Task: estimate the r2SCAN meta-GGA result for orthorhombic Ti₃C (Cmcm).
Answer: calculated band gap 0.00 eV

Q: What does r2SCAN meta-GGA give for monoclinic In₂BP₂As (Cm)?
A: The calculated band gap is 0.29 eV.

Q: What does r2SCAN meta-GGA give for CuPt2AgAl4 (Pmmm)?
A: The calculated band gap is 0.00 eV.

Q: What does B3LYP give for In4AlP2Sb3 (C2)?
A: The calculated band gap is 1.10 eV.

Task: estimate the HSE06@PBE result for orthorhombic lithium metastannate (Cmc2₁).
Answer: calculated band gap 3.70 eV

Q: What does HISS give for cubic MnZrSrBaO₆ (F4̄3m) (spin spiral with a rotation angle of 120°)?
A: The calculated band gap is 4.30 eV.

Q: What does BEEF-vdW give for orthorhombic ZnPdLa (Pnma) (uniaxial strain ∥ [001]: +2%)?
A: The calculated band gap is 0.00 eV.

Q: What does HSE06 hybrid DFT give for orthorhombic InB₃AsSb₃ (Pmm2)?
A: The calculated band gap is 0.00 eV.

Task: estimate the HSE06+D3 result for C6H4F4Br2P2 (P-1).
Answer: calculated band gap 3.68 eV

Q: What does PBE0 give for tetragonal GaCd₂LiTe₄ (I4̄2m)?
A: The calculated band gap is 2.67 eV.

Q: What does M05-2X give for tetragonal MoAg₂Te₄ (I4̄2m)?
A: The calculated band gap is 2.75 eV.

Task: estimate the r2SCAN meta-GGA result for hexagonal GaB₂As₃ (P6₃mc) (biaxially strained by -1% in the (0001) plane) (remark: doubtful: the gap is so narrow that the bands may be crossed or inverted).
Answer: calculated band gap 0.02 eV